Calculated properties

tetragonal BaPd4Ge4 [I4/m] by DFT-PBEsol → volume per atom 19.6 Å3/atom
cubic SrCaGe [F-43m] by PET-OMat-S+D3(BJ) (machine-learned potential) → ΔH_f -0.57 eV atom⁻¹
tetragonal Ba2Ca2SbBiS (1 0 0) surface [I4mm], 13.0 Å thick layer by rev-vdW-DF2 (remark: doubtful: it includes the strain energy of another functional's geometry) → specific surface energy 0.73 J/m²
hexagonal BaGa (11-20) surface [P63/mmc], 8.4 Å thick layer by hybrid DFT (HSE06) → work function 2.76 eV
monoclinic Ga2S3 [Cc], I substituting for S (site 2 of 3), 1 in 18 by DFT (r2SCAN) → substitution energy E_sub 1.94 eV
monoclinic Mg2Cd3Se3Te2 [Cm], neutral point defect Te_{Se} (site 3 of 3), 30 atoms per supercell by hybrid DFT (HSE06) → calculated largest eigenvalue gap in the neighborhood of the Fermi level 1.362 eV, calculated gap between the highest occupied and lowest unoccupied levels 1.362 eV
monoclinic Nb5CrCN5 [Pm], point defect Hf_{Nb} (site 2 of 5), 1 out of 10 by DFT (r2SCAN) (remark: not the ground state) → substitution energy E_sub -1.20 eV
monoclinic PdNi3 (0 1 0) surface [C2/m], 3.9 Å thick layer by DFT-PBEsol → mean nearest-neighbour distance 2.370 angstrom, slab thickness between the outermost nuclei 2.685 angstrom, shortest nearest-neighbor distance 2.279 angstrom
BaV2F6 [P-31m] by PBEsol+DMFT (remark: not the ground state) → calculated band gap 4.47 eV
monoclinic Ag8Sn3 (1 0 0) surface [C2/m], 4.5 Å thick layer by hybrid DFT (HSE06) (remark: doubtful: it includes the strain energy of another functional's geometry) → specific surface energy 0.80 J/m²
trigonal LaGa2SiGe [P3m1] by WC → calculated band gap 0.00 eV
orthorhombic ZnIr2Pd5 [Imma] by DFT (r2SCAN) → average distance between Zn and its 12 nearest neighbours 2.743 angstrom
trigonal AcCuTeO6 [P312] by DFT-PBEsol (remark: without LO-TO splitting) → top zone-centre optical mode 681 cm-1
monoclinic Au8Cu4Bi [C2/m], point defect Ni_{Au} (14-fold site), 1 out of 16 by PET-OMat-S (machine-learned potential) → substitution energy E_sub 0.49 eV
rhombohedral Sc2CSe [R3m] by DFT (LDA) → calculated minimum vertical band gap 0.647 eV
A15 Nb3Sn [Pm-3n] by hybrid DFT (HSE06) → density of states N(E) averaged over approximately E_F ± 0.4 eV 0.949 states/eV per atom
Sc2Ru3Al [Cmmm], (010) surface, 13.1 Å film by DFT (r2SCAN) → mean nearest-neighbour distance 2.645 angstrom, slab thickness between the outermost nuclei 11.05 angstrom, shortest nearest-neighbor distance 2.593 angstrom
Cu4Si2SeS5 [Cm] by DFT-PBEsol → calculated band gap 1.08 eV
HgSbP [P3m1], (11-20) surface, 3.8 Å film by EV93 → calculated band gap 0.70 eV
HfZrNbS6, atomically thin sheet by DFT (r2SCAN) → lattice constant a 6.185 angstrom, geometric thickness (center to center of the outermost atoms) 2.942 angstrom
beta-cadmium oxalate, point defect B_{C}, 1 out of 8 by DFT (r2SCAN) → M_tot per cell 1 μB, maximum local spin moment 0.129 μB
hexagonal Pd3Cu (0001) surface [P63/mmc], 11.1 Å thick layer by DFT (r2SCAN) → calculated band gap 0.00 eV
cubic calcium pyroniobate [Fd-3m], point defect K_{Ca}, 1 out of 8 by hybrid DFT (HSE06) → lattice constant a 10.45 angstrom, average distance from the dopant site to its 2 nearest neighbors 2.444 angstrom, relative change in volume per atom 1.014 %
tetragonal Y2Ir3GaSi4 [P-4m2] by hybrid DFT (HSE06) → density of states N(E) averaged over approximately E_F ± 0.4 eV 0.377 states/eV per atom